DFT results

## Lu4CSe3 [Cmmm]
DFT-r2SCAN results
electronic DOS in a window of about ±0.2 eV centered on the Fermi energy: 0.269 states/eV per atom

## TiMo5 [Cmmm]
PET-OMat-S (machine-learned potential) results
volume per atom: 15.7 Å3/atom